Calculated properties

A nearest-neighbor Zn_In–Zn_In pair in bixbyite In2O3 (q = 0, 6-fold coordinated In site, host In–O bond lengths 2.13–2.23 Å) was studied in r2SCAN (remark: such values missed their lab check, which had only other elements), where its initial-state In 3d binding-energy shift from the perfect crystal (one atom 2.7 Å from the defect's centre) equals -0.23 eV, its initial-state In 3d binding-energy shift from the perfect crystal (one atom 3.0 Å from the defect's centre) equals -0.14 eV, its initial-state In 3d binding-energy shift from the perfect crystal (one atom 4.4 Å from the defect's centre) equals -0.07 eV, its initial-state In 3d binding-energy shift from the perfect crystal (one atom 4.6 Å from the defect's centre) equals -0.04 eV and its initial-state In 3d binding-energy shift from the perfect crystal (one atom 5.2 Å from the defect's centre) equals 0.30 eV.